Calculated properties

HSE06 + spin-orbit coupling predicts that hole carriers in lithium orthoantimonate (Li3SbO4) (No. 13) has a Seebeck coefficient (1e+18 cm⁻³ doping, 900 K) of 868 μV K⁻¹, a Seebeck coefficient (1e+19 cm⁻³ doping, 900 K) of 670 μV K⁻¹, a Seebeck coefficient (1e+20 cm⁻³ doping, 900 K) of 472 μV K⁻¹ and a Seebeck coefficient (1e+21 cm⁻³ doping, 900 K) of 276 μV K⁻¹.
r2SCAN + spin-orbit coupling predicts that holes in CaSnN2 (R-3m) has a Seebeck coefficient (1e+18 cm⁻³ doping, 900 K) of 839 μV K⁻¹, a Seebeck coefficient (1e+19 cm⁻³ doping, 900 K) of 641 μV K⁻¹, a Seebeck coefficient (1e+20 cm⁻³ doping, 900 K) of 443 μV K⁻¹ and a Seebeck coefficient (1e+21 cm⁻³ doping, 900 K) of 250 μV K⁻¹.
HSE06 + spin-orbit coupling gives hole carriers in MgZr4O9 (No. 12) (remark: The holes are so heavy that they may hop rather than move in bands, which the calculation assumes) a Seebeck coefficient (1e+18 cm⁻³ doping, 900 K) of 807 μV K⁻¹, a Seebeck coefficient (1e+19 cm⁻³ doping, 900 K) of 610 μV K⁻¹, a Seebeck coefficient (1e+20 cm⁻³ doping, 900 K) of 413 μV K⁻¹ and a Seebeck coefficient (1e+21 cm⁻³ doping, 900 K) of 236 μV K⁻¹.
r2SCAN + spin-orbit coupling gives electrons in hexagonal La2O3 (P-3m1) a Seebeck coefficient (1e+18 cm⁻³ doping, 900 K) of -809 μV K⁻¹, a Seebeck coefficient (1e+19 cm⁻³ doping, 900 K) of -611 μV K⁻¹, a Seebeck coefficient (1e+20 cm⁻³ doping, 900 K) of -413 μV K⁻¹ and a Seebeck coefficient (1e+21 cm⁻³ doping, 900 K) of -217 μV K⁻¹.